{"formula": "orthorhombic Rb2TaNbO6", "sg": "Pmm2", "xc": "LDA", "remark": "doubtful: it includes the strain energy of another functional's geometry", "formation energy per atom [eV per atom]": -2.96}
{"formula": "orthorhombic Au4CuIn2Sn", "sg": "Pmm2", "xc": "PBEsol", "formation energy per atom [eV per atom]": -0.09}
{"formula": "Pb3CdSe4", "sg": "R-3m", "xc": "PET-MAD-S 1.6 (machine-learned potential)", "formation energy per atom [eV per atom]": -0.67}
{"formula": "monoclinic SnSi5C6", "sg": "Pm", "xc": "PBE", "remark": "doubtful: it includes the strain energy of another functional's geometry", "formation energy per atom [eV per atom]": 0.00}
{"formula": "CrNbAs2Cl2", "sg": "P-6m2", "xc": "rev-vdW-DF2", "formation energy per atom [eV per atom]": -0.49}
{"formula": "rhombohedral Ga4TeSeS2", "sg": "R3m", "xc": "PBE+D3(BJ)", "formation energy per atom [eV per atom]": -0.53}
{"formula": "tetragonal HgInGaTe4", "sg": "I-4", "xc": "PET-OMAD-S (machine-learned potential)", "formation energy per atom [eV per atom]": -0.25}
{"formula": "B4N3P", "sg": "Pmm2", "xc": "PBEsol", "formation energy per atom [eV per atom]": -0.75}
{"formula": "Fe6AgNi", "sg": "P-6m2", "xc": "MACE-MPA-0 (machine-learned potential)", "formation energy per atom [eV per atom]": 0.23}
{"formula": "tetragonal Pb2ZrTiO6 (PZT 50/50)", "sg": "P4mm", "xc": "r2SCAN", "remark": "doubtful: it includes the strain energy of another functional's geometry", "formation energy per atom [eV per atom]": -2.69}
{"formula": "BIBO (bismuth triborate)", "xc": "WC", "remark": "doubtful: it includes the strain energy of another functional's geometry", "formation energy per atom [eV per atom]": -2.19}
{"formula": "monoclinic HfGe3Si2N8", "sg": "Pm", "xc": "PBE", "remark": "doubtful", "formation energy per atom [eV per atom]": -0.55}